Calculations on the vacancy-fluorine pair (V_O–F_O) in theta-aluminum oxide [C2/m, no. 12] (S = 1/2 center of charge 0 and roughly C1 symmetry, on one O site coordinated by 3 Al at 1.83 Å on average and another by 3 Al at 1.79 Å on average) with DD-PBE0 on HSE06 geometries yield a net unpaired spin on all aluminum atoms combined of 0.69 electrons, a net unpaired spin on all fluorine atoms combined of 0.04 electrons and a net unpaired spin on all oxygen atoms combined of 0.27 electrons.

Calculations on the tungsten-aluminum pair (W_Hf–Al_Zr) in ordered Hf0.5Zr0.5O2 [Pc, no. 7] (polar orthorhombic, layer-by-layer Hf/Zr ordering on (001), defect charge +2, total spin 1/2, defect point group ≈ C1) with r2SCAN on HSE06 geometries yield a net unpaired spin on all aluminum atoms combined of -0.01 electrons, a net unpaired spin on all hafnium atoms combined of -0.01 electrons, a net unpaired spin on all oxygen atoms combined of 1.03 electrons, a net unpaired spin on all tungsten atoms combined of 0.00 electrons and a net unpaired spin on all zirconium atoms combined of -0.01 electrons.

With HSE06, we obtain for an iridium-on-aluminum substitution in wurtzite aluminum nitride [P63mc, no. 186] (0 charge state, spin-1, near-C_3v symmetry) a net unpaired spin on all aluminum atoms combined of 0.14 electrons, a net unpaired spin on all iridium atoms combined of 1.23 electrons and a net unpaired spin on all nitrogen atoms combined of 0.63 electrons.